First-principles data

amorphous HfO2 with 6.7 OH/nm², Si3H8 adsorbed, 1.19 nm² surface unit cell | transition-state theory on r²SCAN+rVV10 (remark: not checked against measurements; one patch of a glass that a learned potential made) | Arrhenius activation energy of molecular desorption at 250 °C: 0.66 eV | log10 of the prefactor of molecular desorption in s⁻¹ at 250 °C: 17.0 | log10 of the rate coefficient for molecular desorption in s⁻¹ at 150 °C: 9.1 | log10 of the rate coefficient for molecular desorption in s⁻¹ at 250 °C: 10.7 | log10 of the rate coefficient for molecular desorption in s⁻¹ at 350 °C: 11.7 | log10 of the rate coefficient for molecular desorption in s⁻¹ at 450 °C: 12.4